First-principles data

Formula, Space group, Case, expt., Method, Remark, Result
Ga4Al2P3As3, P-4m2, "ε = +4.5% along [100], all other strain components zero", -, DFT (r2SCAN), -, static dielectric constant κ 12
PbBiO2F, P2_1/m, uniaxial [001] strain of +1.5%, -, SevenNet-l3i5 (machine-learned potential), -, average volume per atom 19 Å³/atom
ordered CSi0.25Ge0.75, R3m, -, -, DFT (r2SCAN), -, crystal density 4.693 g/cm³; mean NN distance 1.798 Å; lattice parameter a 2.986 Å; unit-cell edge length c 40.42 Å; mean bond length between the C site and its 4 nearest neighbours 1.819 Å
zincblende aluminum monophosphide, -, uniaxial [110] strain of +1%, -, DFT (r2SCAN), -, average volume per atom 21 Å³/atom
Ti2NbC2Si, P63mc, -, -, rSCAN, -, heat of formation -0.9 eV/atom
YZn2Ga2, I4/mmm, -, -, DFT (r2SCAN), -, heat of formation -0.5 eV/atom
HfMnPt2, I4/mmm, -, -, SevenNet-l3i5 (machine-learned potential), -, average volume per atom 16 Å³/atom
AgGeNS, C2/c, -, -, DFT-PBEsol, doubtful, mean electronic dielectric constant ε_∞ 7.183; long-wavelength refractive index n_∞ averaged over polarisation directions 2.680
ordered In0.4Ga0.2Al0.4N, Cm, -, -, DFT-PBEsol, doubtful, mean electronic dielectric constant ε_∞ 6.240; long-wavelength refractive index n_∞ averaged over polarisation directions 2.498
VCuGa2, P4/mmm, -, -, hybrid DFT (HSE06), -, electronic density of states near the Fermi level (within about 0.2 eV) 0.220 states/eV per atom; average Fermi velocity 5.974 10⁵ m/s; Hill-averaged shear modulus G_H 81.39 GPa; E_VRH 205.7 GPa; elastic stiffness coefficient c11 248.8 GPa; elastic stiffness coefficient c12 86.20 GPa
ordered Cd0.5Zn0.5S, Pmc2_1, -, -, DFT (r2SCAN), -, crystal density 4.499 g/cm³; mean NN distance 2.387 Å; lattice parameter a 3.951 Å; lattice constant b 6.936 Å; unit-cell edge length c 6.516 Å; mean bond length between the S site and its 4 nearest neighbours 2.442 Å
ordered ScTe0.5Se1.5, Cm, -, -, DFT (r2SCAN), -, electronic density of states near the Fermi level (within about 0.4 eV) 0.260 states/eV per atom; max. Γ phonon freq. (computed cell) 262.8 cm-1; energy relative to the composition-weighted average of ScTe2 and ScSe2 in their Immm forms -20.58 meV per atom
AlB2P3, P3m1, at 12 GPa, -, DFT-PBEsol, -, lowest zone-centre optic mode frequency (negative when imaginary) 86.68 cm-1
SbGeSi6, R3, -, -, DFT (r2SCAN), -, average volume per atom 20 Å³/atom
LiTiRhPb, F-43m, -, -, DSH, -, calculated smallest valence-to-conduction band gap at the same k-point 1.804 eV
BaAg2Al3, P6/mmm, -, -, PET-OMat-S (machine-learned potential), -, heat of formation -0.2 eV/atom
BaPAs, P2_1/m, -, -, DFT-PBEsol, -, Hill-averaged shear modulus G_H 21.48 GPa; E_VRH 55.15 GPa; ν_VRH 0.284; polycrystalline longitudinal sound velocity 3.712 km/s; transverse wave speed c_T in a polycrystalline solid 2.039 km/s; Debye temperature from elastic constants 228.3 K
PbGe, Imm2, -, -, DFT (r2SCAN), -, calculated band gap 0.0 eV
silver monohydride (AgH), P6_3/mmc, -, -, WC, -, electronic density of states near the Fermi level (within about 0.2 eV) 0.135 states/eV per atom
Au3Ga2B, Pmm2, -, -, HISS+SOC, -, electronic density of states near the Fermi level (within about 0.2 eV) 0.208 states/eV per atom
TiNi2Pt2, C2/m, -, -, EAM (force field), -, transverse wave speed c_T in a polycrystalline solid 1.905 km/s; Debye temperature from elastic constants 268.8 K
AgCu, Pm-3m, -, -, SCAN+rVV10, -, average volume per atom 14 Å³/atom
FeGa2Si, P6_3/mmc, constrained to the FeAl2Si lattice, -, DFT (r2SCAN), -, lowest zone-centre optic mode frequency (negative when imaginary) 97.44 cm-1
Y2RuFeZn, Imm2, -, -, DFT-PBEsol, -, lowest zone-centre optic mode frequency (negative when imaginary) 106.1 cm-1
BaSrO4, Cmmm, +0.5% biaxial strain in the (100) plane, -, MACE-MPA-0 (machine-learned potential), -, energy difference ΔE with respect to the unstrained lattice 0.408 meV per atom; average in-plane stress (σ_xx + σ_yy)/2 (tensile > 0) 0.794 GPa
wurtzite CdS, P63mc, +1.5% uniaxial strain along [1-100], "unstrained CdS (greenockite, P63mc): band gap 2.4 eV", EV93, -, calculated smallest valence-to-conduction band gap at the same k-point 1.846 eV
Ta2O5, Cmmm, +1.8% shear strain between [100] and [010], "Ta2O5 (phase not stated): thermal conductivity 0.12 W/(m K) (cross-plane, 0.5-2.0 um sputtered film on silicon)", DFT-PBEsol, doubtful, "orientation-averaged phonon thermal conductivity at 300 K 11.93 W m-1 K-1; mean phonon thermal conductivity κ_ph at 300 K, excluding phonon-isotope scattering 11.94 W m-1 K-1"
CsKS, P42/mmc, -, -, DFT-PBEsol, -, heat of formation -1.0 eV/atom
InAl4NAs4, R3m, constrained to the InGa4NAs4 lattice, -, B1WC, -, calculated smallest valence-to-conduction band gap at the same k-point 0.538 eV
WVC2, P31m, -, -, rev-vdW-DF2, -, calculated band gap 0.0 eV
ScYO3, R-3, -, -, DFT (LDA), -, average volume per atom 12 Å³/atom
BeMg3S4, Cm, -, -, DFT (r2SCAN), -, heat of formation -1.5 eV/atom